Computed values

| formula | space group | system | theory | remark | magnetization M [μB per atom] |
|---|---|---|---|---|---|
| Fe$_{8}$Al$_{2}$Si | C2/m | - | HISS | - | 1.89 |
| OsRuFe$_{2}$P$_{4}$ | Pm | - | MS-B86bl | - | 0.03 |
| Cr$_{3}$Pt$_{5}$ | Cmmm | - | LDA | - | 1.02 |
| CuC$_{4}$N$_{2}$H$_{4}$Cl$_{2}$ | C2/m | freestanding sheet, 2 layers | rVV10 | - | 0.08 |
| ZnMoF$_{6}$ | C2/m | - | HSE06+SOC | - | 0.25 |
| (100)-oriented FePd$_{2}$Ni$_{5}$ surface | I4/mmm | 5.5 Å film | HSE06 | - | 1.05 |
| Ru2CoCu | P-6m2 | (11-20) surface, 7.8 Å film | PBEsol | - | 0.46 |
| La$_{2}$Cr$_{4}$SiGe$_{3}$C$_{2}$ | I4mm | - | HSE06 | - | 0.65 |
| Co2Pt2Ni7 | C2/m | (110) surface, 9.7 Å film | optPBE-vdW | - | 0.81 |
| (001)-oriented AmP surface | Fm$\bar{3}$m | 14.0 Å film | PBEsol | - | 3.00 |
| Ru3Co | P63/mmc | (0001) surface, 4.2 Å film | r2SCAN | - | 0.88 |
| (010)-oriented Fe$_{2}$Co$_{2}$Al$_{7}$ surface | C2/m | 7.4 Å film | PBEsol | - | 0.32 |
| CrPt$_{5}$ | - | (010) slab, about 12 Å thick | PBEsol | - | 0.42 |
| CsGdTe$_{4}$ | P4/nbm | - | HSE06 | - | 1.17 |
| (100)-oriented UNi$_{2}$P$_{2}$ surface | I4/mmm | 5.6 Å film | PBEsol | doubtful | 0.25 |
| gamma-MnO2 | C2/m | (001) surface, 10.5 Å film | r²SCAN+rVV10 | not the ground state | 1.00 |
| Mg$_{2}$CuAs$_{2}$O$_{8}$ | P$\bar{1}$ | - | r²SCAN+D3(BJ)-ATM | - | 0.08 |
| CrRh$_{3}$ | Pm$\bar{3}$m | - | r2SCAN | - | 0.41 |
| FeIr4Zn | - | (110) film, about 8 Å thick, with Co for the outermost Fe | r2SCAN | - | 0.57 |
| CsMnVCl6 | P312 | (11-20) surface, 9.5 Å film | HSE06 | - | 0.78 |
| TiCo3 | I4/mmm | (100) surface, 5.3 Å film | WC | doubtful | 0.71 |
| (11$\bar{2}$0)-oriented Fe$_{2}$Co surface | P$\bar{6}$m2 | 7.3 Å film | HSEsol | doubtful: the cells may differ in a second way, such as a distortion that only some of them made, so their differences needn't come from the stated change | 2.62 |
| (11$\bar{2}$0)-oriented Ru$_{2}$Co surface | P$\bar{6}$m2 | 7.9 Å film | HSE06 | - | 1.20 |
| (100)-oriented Ta$_{2}$VO$_{6}$ surface | P4$_{2}$/mnm | 7.1 Å film | r2SCAN | not the ground state | 0.26 |